r2SCAN+D4 gives AuGe16F31 [P1] a crystallographic density Dx of 4.18 g/cm^3 and an energy relative to the most stable decomposition products of 43 meV per atom.
the study of doping limits (r2SCAN+rVV10, against HSE06's band edges) predicts that delafossite InCuO2 has a p-type pinning level E_pin − E_VBM of -0.43 eV.
r2SCAN+rVV10 gives SnCdAs2 [#156] a crystallographic density Dx of 5.59 g/cm^3, an energy relative to the most stable decomposition products of 83 meV per atom, a cohesive energy per atom of 2.83 eV atom⁻¹ and a DOS at EF of 0.13 per eV per atom. Measurements on SnCdAs2 (chalcopyrite, I-42d) find a density of 5.72 g/cm³.
DFT (r2SCAN) predicts that CdK2O2 [#14] has a modulus of rigidity of 17 GPa and a Young modulus of 45 GPa.
DFT (r2SCAN) gives the (011) NiMn3Sb3 surface [#62] a specific surface energy of 0.6 J m-2.
r2SCAN, harmonic gives BiAgF4 [#123] a r2SCAN-calculated lowest optical vibrational frequency at Γ (minus sign for imaginary modes) of 57 cm⁻¹, a highest Γ-point phonon frequency without LO-TO splitting (r2SCAN) of 372 cm⁻¹, a softest cell-doubling zone-boundary phonon in r2SCAN (imaginary frequencies given as negative) of 32 cm⁻¹, a largest-magnitude imaginary frequency in the r2SCAN phonon spectrum (shown as negative, 0 if none) of 0 cm⁻¹, a maximum phonon frequency (r2SCAN) of 422 cm⁻¹ and a ⟨ωph⟩ (r2SCAN) of 181 cm⁻¹.
the study of adsorption in BEEF-vdW (on RPBE's structures) predicts that the (010) surface of Nb14O17 [Cmmm] (slab: large) has a BEEF-vdW ensemble spread of the H* binding energy of 0.18 eV.
DFT (r2SCAN) predicts that a neutral Ga vacancy (V_Ga) in Ga5As3Te3 [#157] has a net magnetic moment of the vacancy supercell relative to the pristine supercell of 0.00 Bohr magnetons.
DFT (r2SCAN) predicts that GaIr4Fe2Li [#25] has a modulus of rigidity of 107 GPa and a Young modulus of 277 GPa.
r2SCAN+rVV10 predicts that the (40-1) Bi2Y2O surface [#12] has a specific surface energy of 0.8 J m-2.
r2SCANh predicts that Cu11MnSiO16P3 [#1] has a max. atomic moment of 4.07 Bohr magnetons, a spontaneous magnetization of 0.00 T and a ferromagnetic stabilization energy relative to the lowest competing magnetic order of -2 meV per magnetic atom.
DFT (r2SCAN) gives the (112) SnAlAgS4 surface [#82] a specific surface energy of 0.5 J m-2.